Calculated properties

According to r²SCAN on r²SCAN+rVV10 geometries, a surface Mo atom (bonded to 10 Mo, and to Zn of the adsorbate; level with the adsorbate-free surface's top heavy atom; one of 3 alike) beside the adsorbed product of the step ZnEt2 → ZnEt* + Et* on adsorbate-free Mo (110) facet (surface coverage 0.89 nm⁻²) (remark: the product may have lower forms) has a Bader charge of Mo (ground state) of -0.03 e, a Bader charge of Mo (with the core hole, counting its charge) of -0.48 e and a range of the initial-state Mo 3d5/2 shifts over the like atoms (highest less lowest) of 0.07 eV.